Within r²SCAN+rVV10 shifted to the HSE06 gap, BaLaAs2S6 (P21/c) is found to have a refractive index n along [010] at λ = 589 nm of 2.71, a n (λ = 589 nm, E at 29° to a) of 2.72 and a refractive index n for 589 nm light polarised at 33° to the c axis of 2.93. nickel(II) arsenate (Ni3(AsO4)2) (Cmce) was studied in r²SCAN+U, where its a-axis hole mass m_h,a equals 1.4 m₀, its effective mass of holes in the b direction equals 2.7 m₀ and its hole eff. mass (c direction) equals 8.9 m₀. Within DFT (r2SCAN), Au2ZrGe (P4/mmm) is found to have a calculated bandgap energy of 0.0 eV. RbCuPaSe3 (Cmcm) was studied in r²SCAN+rVV10, where its minimum Cu–Se interatomic distance equals 2.44 Å, its minimum Pa–Se interatomic distance equals 2.84 Å and its minimum Rb–Se interatomic distance equals 3.41 Å. LaYCo4B4 (P4/mmm) was studied in DFT (r2SCAN), where its reflectance at 450 nm equals 40 %, its reflectance at 550 nm equals 48 %, its reflectance at 633 nm equals 51 % and its reflectance at 650 nm equals 52 %. C18H12Br2N2Pd (P-1) was studied in hybrid DFT (HSE06), where its calculated bandgap energy equals 2.5 eV. Within DFT (r2SCAN), Rb2Na2CeO4 (C2/m) is found to have a Na quadrupolar coupling constant C_Q (absolute value) of 4.22 MHz, a highest ν_NQR(Na) of 2.34 MHz, a Ce-site V_zz of 21.7 ×10²¹ V/m² and an EFG asymmetry parameter η at the Ce site of 0.01. Within DFT (r2SCAN), KCuZrF7 (Cmcm) is found to have a formation energy of -3.2 eV atom⁻¹.